Calculated properties

* TiZn2Al5 (C2/m), -1% biaxial strain in the (010) plane: HSEsol theoretical band gap 0.0 eV
* BaSr$_{2}$MgTe$_{4}$ (P2/m, #10), P2/m configuration, 46% heteroatomic pairs: BLYP theoretical band gap 1.4 eV
* Ti$_{3}$Ni (Pm$\bar{3}$n, #223): HSE06 theoretical band gap 0.0 eV
* CSe$_{2}$ (carbon diselenide) (P4$_{2}$/mnm, #136), pressure: 0.5 GPa: HSE06+D3 theoretical band gap 3.0 eV